Computed values

1. orthorhombic BaGa2Se4 (No. 70): r2SCAN+rVV10 density 4.91 g/cm³, energy above competing phases -26 meV/atom, cohesive energy 4.00 eV/atom; vs experimental value: BaGa2Se4 (SrAl2Se4 type, Cccm): density = 4.78 g/cm³ (directly measured density)
2. rhombohedral SrSn3Se4 (No. 166), carriers: holes: HSE06 with spin-orbit coupling where it matters, at 300 K density-of-states mass of the holes in HSE06 0.16 mₑ
3. tetragonal CsIrO4 (No. 88): r2SCAN meta-GGA bulk modulus 19 GPa
4. cubic Bi3Al5O12 (No. 230): r2SCAN meta-GGA bulk modulus 174 GPa
5. β-Si3N4, Tl_{Si} center: the study of a defect (r2SCAN, along one configuration coordinate) width of the defect's emission band at half its height, at 300 K 0.63 eV, defect's Huang-Rhys factor 9.0
6. monoclinic Cu3TaTeSe2S (No. 8): r2SCAN meta-GGA density 6.18 g/cm³, energy above competing phases 0 meV/atom, cohesive energy 4.30 eV/atom
7. monoclinic NpTi2O6 (No. 12): GGA-PBEsol energy to lift an f electron into the empty bands, in the Hubbard-I limit 6.5 eV
8. monoclinic Sc2V2O7 (No. 12): r2SCAN+U shear modulus 55 GPa, Young's modulus 147 GPa
9. hexagonal Hf2Mn3Ge (No. 194), (11-20) slab: r2SCAN meta-GGA surface energy 1.86 J/m2
10. hexagonal CaIn2As2 (No. 194): r2SCAN meta-GGA net moment 0.00 μB/atom
11. orthorhombic Sc3GeSe2 (No. 70): r2SCAN+rVV10 volume 20.5 Å³/atom
12. monoclinic Cs(NO3)2 (No. 15), (11-1) slab: r2SCAN meta-GGA surface energy 0.11 J/m2